DFT results

formula	symmetry	system	method	remark	result
β-Si3N4(0001) (NH2: 6.0 nm⁻², NH: 6.0 nm⁻²)	-	band of the C-C stretch of CH2 bonded to C and Ru (mixed with the umbrella of CH3 bonded to C; scissor of CH2 bonded to C and Ru; the higher in wavenumber of 2 such; one mode per cell) at the reacting site after the step Ru(dmbd)(CO)3 → Ru(dmbd)(CO)2* + CO (dmbd = 2,3-dimethylbutadiene), 1.5 nm² cell	rev-vdW-DF2	the product may have lower forms	mean bond length ⟨r⟩ of the stretching bonds 1.449 Å
WO3 with an amorphous structure	-	reaction W-O + HF → W-F + H-O of one molecule with one W-O bond, lowest found in a search over such bonds	r2SCAN+rVV10	this method missed its lab check on reaction energies; a learned potential made the glass; its cells are open ones, with large voids; the search is unsure in glasses with a metal; the attacked bond doesn't fully break	ΔE_rxn (vs. free molecule + empty glass, negative = favourable) -1.43 eV
gaseous Se(tBu)2	-	name: bis(tert-butyl)selenium	r2SCAN-D4//ωB97X-D3(BJ)	not checked against measurements; the ion is at best metastable	EA (adiabatic, anion made up of loosely associated fragments) 0.02 eV; vertical electron detachment energy of the weakly bound anionic fragment complex 1.94 eV
HfZrO4	P21	interstitial Cr, an ordered alloy	DD-RSH-CAM	a lower state may be missing; a further charge may be stable; this method missed its lab check	highest stable charge q 5 e; lower end of the stable charge-state range -2 e